formula	space group	system	functional	remark	result
rhombohedral Ru3Ir2Co2	R-3m, No. 166	-	MACE-MPA-0 (machine-learned potential)	-	elastic modulus C44 135.7 GPa; Poisson's ratio (Voigt–Reuss–Hill average) 0.260; longitudinal acoustic velocity (polycrystalline average) 5.928 km s⁻¹; S-wave velocity of the polycrystalline material 3.377 km s⁻¹; elastic Debye temperature θD 470.8 K
Co2Pt2Rh3	R3m	-	PBEsol+DMFT	-	highest long-lived on-site d-electron moment in the paramagnetic (PM) phase 1.003 μ_B; largest instantaneous d-shell moment m_inst 1.720 μ_B; mass enhancement factor 1.855
RuRhCo2Al4	I4/mmm	-	HSE12s	-	elastic modulus C33 415.5 GPa; elastic modulus C44 147.8 GPa; Poisson's ratio (Voigt–Reuss–Hill average) 0.218; longitudinal acoustic velocity (polycrystalline average) 7.467 km s⁻¹; S-wave velocity of the polycrystalline material 4.486 km s⁻¹; elastic Debye temperature θD 644.6 K
hexagonal Mg6MnAs2	P-62m, No. 189	P-62m-ordered, unlike-pair fraction 42%	PBEsol	not the ground state	theoretical density 3.228 g/cm³; mean NN distance 2.744 angstrom; a 7.202 angstrom; length of lattice vector c 8.030 angstrom